First-principles data

Crystal & Space group & Case & Functional & Remark & Result \\
\hline
h-boron nitride & P63/mmc, hexagonal & Mg–B defect pair (Mg_B–B_N), at the measured lattice, charge +2, spin 1/2, about Cs symmetry, nucleus: B with 3 N at 1.43 to 1.54 Å, 2.45 Å from the atom with the most spin & DD-PBE0 on HSE06 geometries & - & isotropic hyperfine parameter a for ¹¹B 8.34 MHz; A_dip(¹¹B) (A∥ = A_iso + 2A_dip) -1.18 MHz; nuclear quadrupole coupling constant of ¹¹B 3.60 MHz; integrated spin magnetization in the atom's Voronoi volume 0.037 electrons \\
wurtzite aluminum nitride & P63mc, hexagonal & Zr–B defect pair (Zr_Al–B_Al), charge 0, spin 1/2, about C1 symmetry, nucleus: B with 4 N at 1.59 to 1.72 Å, part of the defect, 3.15 Å from the atom with the most spin & r2SCAN on HSE06 geometries & in a test radical the isotropic part was over 25% off the all-electron value & isotropic hyperfine parameter a for ¹¹B 40.2 MHz; A_dip(¹¹B) (A∥ = A_iso + 2A_dip) 2.14 MHz \\
3C-silicon carbide & - & B–B defect pair (B_Si–B_C), 3C polytype, charge -1, spin 1/2, about C3v symmetry, nucleus: B with 3 Si at 1.93 Å and 1 B at 2.06 Å, part of the defect and with the most spin & HSE06 & in a test radical the isotropic part was over 25% off the all-electron value & isotropic hyperfine parameter a for ¹¹B 53.6 MHz; A_dip(¹¹B) (A∥ = A_iso + 2A_dip) 25.2 MHz \\